Simulation summary

| formula | symmetry | system | theory | remark | result |
|---|---|---|---|---|---|
| BeCdHgS3 | P3m1 | (11-20) surface, 7.8 Å film | HSE06 | - | IP 6.44 eV |
| SrRhAs | P63/mmc | - | LDA | - | electronic density of states near the Fermi level (within about 0.4 eV) 0.774 states/eV per atom |
| La<sub>8</sub>Sn<sub>5</sub>P | I-4, no. 82 | Sn<sub>i</sub>[0], 28-atom cell | GGA-PBEsol | - | electronic density of states near the Fermi level (within about 0.4 eV) 0.790 states/eV per atom |
| RbSbF<sub>3</sub>Br | P-1, no. 2 | Ge<sub>Sb</sub>, 1 in 6 | r2SCAN+rVV10 | doubtful: the result may have an error that comes from the set-up or the analysis | maximum local spin moment 0.176 Bohr magnetons |
| BaCuGa3 | I4mm | (100) surface, 8.8 Å film | GGA-PBEsol | - | WF 3.43 eV |
| Ru<sub>2</sub>Pt<sub>2</sub>NiAl<sub>5</sub> | P4/mmm, no. 123 | - | MACE-MPA-0 (machine-learned potential) | - | minimum optical phonon frequency ω<sub>min</sub> at the Γ point (imaginary modes negative) 56.60 cm^-1 |
| LaPTe (010) | Pnma, no. 62 | 4.0 Å film | r²SCAN | - | surface energy γ 0.56 J/m² |
| NbW<sub>2</sub>MoCo<sub>8</sub> | P3m1, no. 156 | V<sub>W</sub>[0] (next to 12 Co, 1 Mo and 3 W), 36-atom cell, from the pure elements | vdW-DF2 | doubtful: it includes the strain energy of another functional's geometry | E<sub>form</sub> 1.84 eV |
| Cs<sub>2</sub>NiH<sub>4</sub> (100) | I4/mmm, no. 139 | 9.1 Å film | LDA | - | surface energy γ 0.28 J/m² |
| IrPt<sub>3</sub> | Pm-3m, no. 221 | Ir<sub>Pt</sub>[0], 32-atom cell, Ir-rich | HSE06 | doubtful: it includes the strain energy of another functional's geometry | E<sub>form</sub> 0.23 eV |
| ordered ZrS<sub>1.25</sub>Se<sub>0.25</sub>Te<sub>0.5</sub> | Pm, no. 6 | As<sub>S</sub> (site 5 of 5), 1 in 15 | r²SCAN | doubtful: it includes the strain energy of another functional's geometry | ΔE<sub>sub</sub> 2.24 eV |
| SrScAs | P4/nmm | (100) surface, 19.1 Å film | HSE06 | - | calculated band gap 0.00 eV |
| MoPt<sub>2</sub> | Cmcm, no. 63 | - | r2SCAN+SOC | - | electronic density of states near the Fermi level (within about 0.4 eV) 0.564 states/eV per atom |
| SnZnSeTe | P63mc | sheet, 2 layers | HSE06 | - | calculated band gap 0.93 eV |
| ordered Rb<sub>0.5</sub>K<sub>2.5</sub>P (11-20) | P3m1, no. 156 | 11.3 Å film | HISS | - | calculated band gap 0.53 eV |
| SrSeO3 | P21/m | (100) surface, 12.6 Å film | LDA | doubtful: it includes the strain energy of another functional's geometry | surface energy γ 0.72 J/m² |
| Zr<sub>3</sub>Pt<sub>5</sub> | P4/mmm, no. 123 | Ti<sub>Zr</sub> (14-fold site), 1 in 12 | r2SCAN+SOC | doubtful: it includes the strain energy of another functional's geometry | ΔE<sub>sub</sub> 0.46 eV |
| Mg<sub>2</sub>AgAlTe<sub>4</sub> | I-42m, no. 121 | Ti<sub>Al</sub>, 1 in 5 | SCAN+rVV10 | - | calculated HOMO-LUMO gap 0.785 eV |
| RuIr<sub>4</sub> (100) | I4/m, no. 87 | 6.0 Å film | HSE06 | doubtful: it includes the strain energy of another functional's geometry | surface energy γ 3.80 J/m² |
| ordered AlP<sub>0.25</sub>As<sub>0.25</sub>Sb<sub>0.5</sub> (010) | Cm, no. 8 | 10.4 Å film | GGA-PBEsol | - | conduction band minimum below the vacuum level 4.57 eV |
| MnFe<sub>3</sub>Ni<sub>8</sub> | Fmmm, no. 69 | - | PET-OMat-S (machine-learned potential) | - | volume 11.2 Å³/atom |
| Sc<sub>2</sub>PdAg | Fm-3m, no. 225 | - | r2SCAN+SOC | - | electronic density of states near the Fermi level (within about 0.4 eV) 0.724 states/eV per atom |
| MgCd<sub>3</sub>Hg<sub>3</sub>S<sub>7</sub> | Cm, no. 8 | - | HSE06 | doubtful: it includes the strain energy of another functional's geometry | heat of formation -0.67 eV atom⁻¹ |
| YMnSiN (100) | P4/nmm, no. 129 | 7.2 Å film | r²SCAN | doubtful: it includes the strain energy of another functional's geometry | surface energy γ 1.74 J/m² |